DFT results

Formula & Space group & Case & observed & Theory & Result \\
\hline
VMoSe4 & P-6m2, #187 & - & - & BEEF-vdW & largest local spin magnetic moment μ_spin 1.017 μ_B \\
strontium hafnate & Cmcm, #63 & -1.5% biaxial strain in the (001) plane & unstrained SrHfO3 (cubic perovskite, Pm-3m): band gap = 6.1 eV & HSE & calculated band gap 4.65 eV \\
YGaAl2N4 & Pmm2 & - & - & BLYP & calculated min. direct gap 2.698 eV \\
MgAgAl4 & C2/m & - & - & HISS+SOC & density of states within about 0.2 eV of the Fermi energy 0.275 states/eV per atom \\